Computed values

formula & symmetry & case & theory & remark & result \\
\hline
2H-MoSe₂ & - & I_Se defect, best-case growth conditions for incorporation, μ_I = -1.06 eV and μ_Se = -1.13 eV with the elemental standard states as zero & r2SCAN+rVV10 with HSE06 band edges & not checked against measurements & formation energy with Fermi level at valence band top (charge +1) 0.92 eV; formation energy with Fermi level at valence band top (charge -1) 3.28 eV; formation energy with Fermi level in mid gap 1.62 eV \\
sapphire (Al₂O₃) & - & C_O–Si_Al, charge +2, spin 1/2, about C1 symmetry, nucleus: O with 4 Al at 1.86 to 2.12 Å, 2.53 Å from the atom with the most spin & DFT-HSE06 & - & isotropic ¹⁷O hyperfine coupling a -23.0 MHz; axial ¹⁷O hyperfine coupling b (A∥ = a + 2b) -8.93 MHz; quadrupole coupling eQVzz/h of ¹⁷O 2.11 MHz; field-gradient asymmetry η 0.23; net spin on the atom (in its Voronoi cell) 0.054 electrons; net s spin on the atom (in its PAW sphere) 0.003 electrons \\
the reaction SiH4* → SiH3* + H* on Co/Si-terminated CoSi(100) precovered with 1.9 (Cp) per nm² & - & 1.56 nm² cell & rev-vdW-DF2 & not checked against measurements & reaction energy (each species adsorbed separately) -0.39 eV \\
C migration along a Σ3 [11̄0](111) symmetric tilt boundary of bcc-Mo & - & - & DFT-r2SCAN & this method missed its lab check & activation energy including any defect formation (along [1-10]) 1.93 eV; activation energy including any defect formation (along [11-2]) 1.97 eV; activation energy in the easiest direction minus the bulk's 0.61 eV; activation energy in the easiest direction minus the bulk's, plus the segregation energy -1.82 eV \\
tellurantimony (Sb₂Te₃) & - & K_Sb defect, best-case growth conditions for incorporation, μ_K = -2.08 eV and μ_Sb = -0.27 eV with the elemental standard states as zero & r2SCAN+rVV10 with HSE06 band edges + a hydrogenic model with r2SCAN's band mass & an unsure finite-size correction; not checked against measurements & formation energy with Fermi level at valence band top (charge 0) 0.66 eV; formation energy with Fermi level at valence band top (charge -1) 0.66 eV \\
the aqueous cleavage of the Si-O bond of Si(OH)-O at a corner of the cube Si8O12, whose other corners bear H (a cluster model of SiO2) by HF with H3O⁺ & - & 3 further explicit waters, etchant at 1 mol/L, its parts already together, an alternative to the lowest path found, associative path & r2SCAN-D4/SMD//B3LYP-D4 & this method missed its lab check & Gibbs energy barrier at 25 °C (largest rise from the reactants or any minimum reached first) 72.0 kJ/mol \\
amorphous mixed oxide of indium, gallium and zinc in the atomic proportions 1:1:2 & - & O atom (bonded to 1 Ga and 2 Zn; 2.55 Å from the defect) at interstitial H (charge +1; as a hydroxyl; nearest metals In at 2.7 Å, In at 2.8 Å, Zn at 2.9 Å, Zn at 2.9 Å and Ga at 3.1 Å) & DFT-r2SCAN & not checked against measurements; a learned potential made the glass; without the cell's charged background, about 0.2 eV higher per unit of positive charge; with the core hole its sign may differ & initial-state O 1s binding-energy shift (relative to its element's mean in the defect-free film) 0.17 eV; initial-state O 1s binding-energy shift (relative to the same atom without the defect) 0.10 eV \\
tetragonal SrTiO₃ & I4/mcm & W_Ti defect, spin magnetic moments of 0 and 1 μB in charge states +2 and +1, respectively & HISS & depends on the cell's size; may include a distortion of the host itself; this method missed its lab check & transition level above valence band (+2/+1) 3.69 eV; transition level below conduction band (+2/+1) 0.37 eV \\
WC & P6̄m2 & vacancy-mediated migration of hafnium, W-site substitutional–vacancy pair, vacancy also on the W site & optB86b-vdW on r2SCAN geometries & not checked against measurements; activation energies built on it missed their lab check & migration barrier (within the (001) plane) 3.91 eV; upper bound on the migration barrier (in all three dimensions) 3.97 eV; top of the highest hop in which the guest moves (above the lowest guest-vacancy pair) 2.23 eV \\
N_O with an additional F near the a-SiO₂/a-InGaZnO₄ interface, model 2 & - & 3.5 Å into the a-InGaZnO₄ from interface 1 & HISS & one site in one model; a metastable level in HSE06; the glass itself may hold the carrier; includes a wider rearrangement of the stack; its depth differs with its charge; the same calculation in HSE06 missed its lab check & transition level above valence band of amorphous InGaZnO4 (0/-1) 2.62 eV \\
a-In-Zn-O (cation ratio In:Zn = 2:1) & - & O atom (bonded to 4 In; 3.56 Å from the defect) at interstitial H (charge +1; as a hydroxyl; nearest metals Zn at 2.4 Å, Zn at 2.5 Å, In at 2.6 Å, Zn at 2.6 Å and Zn at 3.0 Å) & LAK on r2SCAN geometries & such values missed their lab check; a learned potential made the glass & quadrupole coupling C_Q of ¹⁷O 4.34 MHz \\
reaction Rh(hfac)(CO)2* → Rh(CO)2* + hfac* on Rh(111) precovered with 23.5 B per nm² & - & 1.57 nm² cell, hfac: hexafluoroacetylacetonate & r2SCAN+rVV10//rev-vdW-DF2 & the same calculation in rev-vdW-DF2 missed its lab check on clean surfaces' barriers; the layer has a lower arrangement that the search missed; the saddle has no imaginary mode on a rigid slab; the surface itself rearranges; the search may have missed a lower arrangement of the layer; DFT didn't follow the whole path; an earlier saddle may be higher; the slab's lower magnetic state isn't used & energy of the transition state relative to the gas-phase reactant -3.24 eV; energy of the transition state less that on the clean surface, both relative to the gas 0.13 eV \\
one He atom on free-standing monolayer h-BN with a 16-atom hole (four rings, fused as in pyrene) whose 10 rim atoms each carry one H & - & relaxed defect with distinct sides, one designated upper & HSE06-D3(BJ) on r2SCAN+rVV10 geometries & r2SCAN+rVV10 missed its lab check on the few such cases measured & adsorption energy (in its physisorption well on the upper side, negative if bound) -0.027 eV \\
slab of Ge(111) whose top-layer atoms are each capped with one Cl & - & etch step F(g) → F (on the site's own Ge), with none of the surface's bonds parted (the first reaction of F• near the Ge-Ge back bond of (*Ge)3GeCl), 1.25 nm² supercell & r2SCAN+rVV10 & a state is metallic, and so sensitive to the k-mesh & change in the cell's outward dipole (with the products adsorbed, from the surface before the step) -0.07 e Å \\
silicon dangling bond back-bonded to three carbon atoms near the interface of SiO₂ with the (112̄0) face of 4H-SiC & - & 0.8 Å into the 4H-SiC from interface 2, total charge 0, reaction: Si• + H2 → Si-H + H & r2SCAN+rVV10 & one path at one site in one model; the same calculation in HSE06 missed its lab check & reaction energy from separated reactants to separated products 0.94 eV \\
La on Si's site near the interface of Si4O5N2 on Si(001) & - & 1.5 Å into the amorphous Si4O5N2 from interface 2, at a site bonded to 1 N + 3 O & DFT-HSE06 & one site in one model; one charge is only metastable; this method missed its lab check & transition level above valence band of Si (+1/0) -0.28 eV; transition level below conduction band of Si (+1/0) 1.41 eV; transition level above valence band of amorphous Si4O5N2 (+1/0) 1.98 eV; transition level below conduction band of amorphous Si4O5N2 (+1/0) 4.02 eV \\
antipolar orthorhombic (Pbca) HfO2 with Ca on 6.25% of the cation sites and compensating vacancies on 3.12% of the O sites & - & clamped to the polar phase's (111) plane at -2% biaxial strain, in its own lowest orientation, one quasi-random Hf30Ca2O62 cell & DFT-r2SCAN & not checked against measurements & shortest edge of the pseudocubic cell 4.989 Å; middle edge of the pseudocubic cell 5.080 Å; longest edge of the pseudocubic cell 5.217 Å \\
free-standing (101) slab of tetragonal (P42/nmc) ZrO₂ with 5 cation layers & - & O exchanged for NH on both surfaces at 4 per 45 Å² each, indexed to lattice parameters 3.6, 3.6 and 5.2 Å & one-shot HSE06 on r2SCAN+rVV10 orbitals and geometries & not checked against measurements; sensitive to the arrangement of H; the k-mesh can miss a band edge & electron affinity (from the bulk band edge, face with the higher vacuum level) 0.92 eV; electron affinity (from the bulk band edge, face with the lower vacuum level) 0.85 eV \\
Pt at the Σ5 (310)[001] symmetric tilt grain boundary in fcc Cu & - & one solute atom per 0.81 nm² & RPBE & the same calculation in r2SCAN missed its lab check & segregation energy from a substitutional site in bulk Cu (negative if bound) (most stable site) -0.20 eV \\
conversion of Ru(cyclo[CH₂CHCHCHCHCH])* to Ru* and cyclo[CH₂CHCHCHCHCH]* on RuAl(110) with both Al and Ru in the terminating layer & - & - & harmonic transition-state theory on rev-vdW-DF2 & this method missed its lab check on barriers; an adsorbate's ring lies on the surface, and has nearly left its metal; DFT didn't follow the whole path; further bonds break past the saddle & log10 of the forward rate constant in s⁻¹ (200 °C) 0.8; log10 of the forward rate constant in s⁻¹ (300 °C) 3.0; log10 of the forward rate constant in s⁻¹ (400 °C) 4.5 \\
2H-MoTe₂ & - & Niᵢ defect & DD-RSH-CAM & a lower state may be missing; a further charge may be stable; this method missed its lab check & highest stable charge 2 e; lowest stable charge 0.00 e \\
a-Ga-Zn-O (cation ratio Ga:Zn = 5:1) & - & O atom (bonded to 3 Ga; 2.51 Å from the defect) at an O vacancy with one H 2.8 Å away (charge -1; as H on metal; the missing O was bonded to 3 Ga; the metals nearest to the vacant site are Ga at 1.5 Å, Ga at 1.6 Å, Ga at 2.3 Å, Ga at 2.9 Å and Ga at 3.1 Å) & LAK on r2SCAN geometries & such values missed their lab check; a learned potential made the glass; metals trap two of the electrons; the sign means little, as η is near 1 & quadrupole coupling C_Q of ¹⁷O 4.74 MHz \\
NiSi & Pnma & chlorine atoms randomly occupying silicon lattice sites, concentration 12% on the silicon sublattice, 6.2 per 100 sites overall, frozen ions, orientationally averaged & PBEsol + Kubo-Greenwood & - & residual resistivity 136 μΩ cm; residual resistivity per defect concentration 22 μΩ cm per % of sites \\
aqueous cleavage of the Si-H bond of Si-H at a corner of a ten-atom cage cut from silicon and capped with H, as on a (111) face (a cluster model of silicon) by HF2⁻ with NH4⁺ & - & direct reaction with 1 M pre-associated etchant without forming an adduct, 3 extra explicit solvent waters & ωB97M-V/SMD//B3LYP-D4 & this method missed its lab check & Gibbs energy of the reactant complex relative to the separated reactants (25 °C) 29.7 kJ/mol; Gibbs energy of the transition state relative to the separated reactants (Si-F forms, Si-H breaks and H transfer, 25 °C) 125.2 kJ/mol; Gibbs energy of the product complex relative to the separated reactants (25 °C) -7.7 kJ/mol \\
bare Co(0001) surface & - & ordered monolayer of the alcohol C12H26O (R-OH → RO* + ½ H2, R = dodecyl), packing density 3.81 molecules/nm², 1 per supercell & optB88-vdW on rev-vdW-DF2 geometries & not checked against measurements; noisy by about 0.05 eV & work function of the uncoated surface 5.23 eV \\
the reaction CO2* → CO* + O* on Hf/N-terminated HfN(100) & - & - & rev-vdW-DF2 & not checked against measurements & reaction energy (each species adsorbed separately) 0.14 eV \\
the gas-phase reaction BMe2(SiCl3) → BMe2 + SiCl3 & - & - & a collision-limit estimate on r2SCAN-D4//PBE0-D3(BJ) & not checked against measurements & log10 of an upper bound on the high-pressure rate constant in s⁻¹ (200 °C) -18.2; log10 of an upper bound on the high-pressure rate constant in s⁻¹ (300 °C) -11.6; log10 of an upper bound on the high-pressure rate constant in s⁻¹ (400 °C) -7.0 \\
4H-SiC & - & Sc_Si–Fᵢ, 4H polytype, charge -1, spin 1/2, on the quasi-cubic site of Si, about C1 symmetry, nucleus: Si with 4 C at 1.87 to 1.89 Å, 4.38 Å from the atom with the most spin & DFT-HSE06 & this charge is never the stable one & net spin on the atom (in its Voronoi cell) 0.017 electrons; net s spin on the atom (in its PAW sphere) 0.002 electrons; net p spin on the atom (in its PAW sphere) 0.009 electrons; net d spin on the atom (in its PAW sphere) 0.003 electrons \\
α-cristobalite SiO₂(101) with a single-silanol density of 4.9 nm⁻² & - & band of the Si-O stretch of O bonded to Si and Sn (mixed with the Sn-O stretch of O bonded to Si and Sn; one mode per cell) at the reacting site before the step Sn-O-H* + HfCl4 → Sn-O-HfCl3* + HCl (earlier: SnCl4 binds at O-H and loses Cl as HCl, then H2O replaces the grafted group's Cl with OH, releasing HCl (three times)), 1.6 nm² supercell & DFT-PBEsol & - & mean length of the stretching bonds 1.617 Å \\
a-In-Zn-O (cation ratio In:Zn = 1:1) & - & In atom (bonded to 4 O; 3.92 Å from the defect) at an O vacancy holding one H (charge +1; as H on metal; the missing O was bonded to 3 In; nearest metals In at 1.9 Å, In at 2.3 Å, In at 2.6 Å, Zn at 3.3 Å and Zn at 3.3 Å) & HSE06 on r2SCAN geometries & such values missed their lab check, which had only other elements; a learned potential made the glass; includes a lasting rearrangement of the glass & quadrupole coupling C_Q of ¹¹⁵In 383 MHz \\
amorphous Ta₂O₅ surface bearing 4.7 OH per square nanometer & - & etch step HF(g) → F (on 1 Ta) + H (on 1 OH) (HF splitting its H-F bond, starting over Ta and O), 1.27 nm² supercell & r2SCAN+rVV10 & not checked against measurements; one patch of a glass that a learned potential made; the surface is metastable, as it has a lower form & activation barrier (from the adsorbed state) 0.49 eV; transition-state energy (relative to the separated reactants) -0.56 eV; reverse barrier 0.19 eV \\
hexagonal GaN & - & Be_Ga–Fᵢ, q = -1, S = 1/2, approximate Cs symmetry & DFT-HSE06 & - & net spin on all the Be atoms 0.00 electrons; net spin on all the F atoms 0.10 electrons; net spin on all the Ga atoms 0.00 electrons; net spin on all the N atoms 0.90 electrons \\